First-principles data

revPBE predicts that the (100) surface of TaPtSi2 (space group Pmn21) (3.5 Å film) has a density of states within about 0.2 eV of the Fermi level of 0.835 states/eV per atom.
LDA gives a (100)-oriented CoTiSi surface (space group Pnma) (film thickness 12.1 Å) a work function of 4.93 eV.
PET-MAD-S 1.6 (machine-learned potential) predicts that a (11-20)-oriented InBNAs surface (space group R3m) (film thickness 6.9 Å) has a surface energy of 0.84 J/m².
PBE predicts that a neutral O vacancy (3-fold site) in monoclinic HfO2 (space group P21/c) (24-atom cell, Hf-rich) has a formation energy of 1.14 eV.
MACE-MPA-0 (machine-learned potential) gives Hf substituting for Zr in B33 NiZr (space group Cmcm) (substitution level 1/12) a substitution energy of -0.14 eV.
PBEsol gives IrTiSi<sub>2</sub> (space group P2<sub>1</sub>/m) a volume of 14.0 Å³ per atom.
HSE03 gives a neutral missing Cd atom (site 5 of 6) in Cd<sub>3</sub>S<sub>2</sub>Se (space group Cm) (36-atom supercell) a computed widest gap near the Fermi level of 1.616 eV, a computed gap between filled and empty levels of 0.000 eV, a net spin moment of the cell of 2 μB and a largest spin moment on one atom of 0.199 μB.
PBE gives Ga<sub>3</sub>AlSr (space group I-4m2) a formation energy of -0.37 eV per atom.
PET-OMat-S (machine-learned potential) gives a neutral missing B atom (2-fold site) in GaB<sub>2</sub>N<sub>2</sub>As (space group Cm) (36-atom host supercell, chemical potentials taken from the elemental phases) a formation energy of 0.49 eV.
PBE predicts that neutral antisite Co on the Ni sublattice in Al<sub>4</sub>NiCoRu<sub>2</sub> (space group R-3m) (32-atom host supercell, chemical potentials taken from the elemental phases) (remark: doubtful: it includes the strain energy of another functional's geometry) has a formation energy of 0.35 eV.
rev-vdW-DF2 predicts that a 2D sheet of MnCdCl<sub>4</sub> (space group P2/m) (2-layer stack) has a magnetic moment of 0.83 μB per atom.
r²SCAN predicts that a (110)-oriented NiVSi surface (space group F-43m) (film thickness 7.8 Å) (remark: doubtful) has a work function of 4.75 eV.
revTPSS gives ordered Sn<sub>0.25</sub>Si<sub>0.5</sub>Ge<sub>0.25</sub> (space group P3m1) a density of states within about 0.4 eV of the Fermi level of 0.081 states/eV per atom.
LDA predicts that the (001) surface of W2MoSi6 (space group Immm) (4.8 Å film) has a computed band gap of 0.00 eV.
LDA gives a (0001)-oriented InScO<sub>3</sub> surface (space group R-3) (film thickness 14.5 Å) (remark: doubtful: it includes the strain energy of another functional's geometry) a surface energy of 1.32 J/m².
CHGNet 0.3.0+D3(BJ) (machine-learned potential) gives the (001) surface of ferruccite (NaBF<sub>4</sub>) (film thickness 3.4 Å) a surface energy of 0.25 J/m².
r²SCAN predicts that a (0001)-oriented Sn surface (space group P6<sub>3</sub>/mmc) (d<sub>slab</sub> = 7.5 Å, hydrogen termination) has an ionization energy of 4.81 eV.
WC predicts that a 2D sheet of GeIn<sub>2</sub>Te<sub>4</sub> has a work function of 5.20 eV.
PBEsol gives a thin (10-10)-oriented layer of BP (with a thickness of about 8 Å) a lattice constant a of 3.180 Å, a lattice constant b of 5.275 Å, a mean distance to the nearest neighbour of 1.899 Å and a height between the outermost atoms of 6.446 Å.
PBEsol predicts that a (010)-oriented WHfO<sub>4</sub> surface (space group Cmmm) (film thickness 3.5 Å) has a density of states within about 0.2 eV of the Fermi level of 0.464 states/eV per atom.
WC predicts that GaInAsN (space group Pmm2) has a density of states within about 0.4 eV of the Fermi level of 0.249 states/eV per atom.
PBE predicts that neutral antisite W on the S sublattice in a sheet of WS<sub>2</sub> (36-atom supercell) has a height between the outermost atoms of 3.502 Å, a mean outward shift of the defect site's first shell of neighbours of 0.019 Å and a largest shift of a host atom of 0.098 Å.
PBE gives a (010)-oriented BaSb<sub>2</sub> surface (space group C2/m) (film thickness 5.1 Å) a density of states within about 0.2 eV of the Fermi level of 0.668 states/eV per atom.
PBEsol gives GeSi<sub>2</sub>N<sub>4</sub> (space group Fd-3m) a mean electronic relative permittivity of 5.712, a long-wavelength refractive index (mean over directions) of 2.390 and a birefringence (extraordinary less ordinary index) of 0.000.
r²SCAN gives a (11-20)-oriented Hg<sub>3</sub>S<sub>2</sub>Te surface (space group P3m1) (film thickness 4.4 Å) a computed band gap of 1.50 eV.
PBE gives CoFe<sub>2</sub>Mn (space group Imm2) a volume of 11.4 Å³ per atom.
r²SCAN gives a neutral S vacancy in a sheet of ZrS2 (under -0.75% of biaxial strain in its plane, 36-atom cell) (remark: doubtful) a net spin moment of the cell of 0.500 μB and a largest spin moment on one atom of 0.034 μB.
revPBE predicts that a thin (111)-oriented layer of Cd<sub>3</sub>Ca (t ≈ 13 Å, outermost Ca atoms replaced with La) has a work function of 2.78 eV.
PBEsol predicts that a (101)-oriented γ-AlTi surface (film thickness 6.9 Å) has a work function of 4.38 eV.
PBEsol+D3(BJ) gives neutral antisite Ca on the Ba sublattice in ordered Ba<sub>0.75</sub>Ca<sub>0.25</sub>H<sub>2</sub> (space group Pm-3m) (48-atom host supercell, chemical potentials taken from the elemental phases) (remark: doubtful: it includes the strain energy of another functional's geometry) a formation energy of 0.35 eV.
r²SCAN predicts that a thin (100)-oriented layer of ordered Sn<sub>0.5</sub>Ge<sub>0.5</sub> (with a thickness of about 11 Å) has a work function of 4.39 eV.
AM05 gives the (100) surface of Ta2WMo2 (space group C2/m) (19.4 Å film) a computed band gap of 0.00 eV.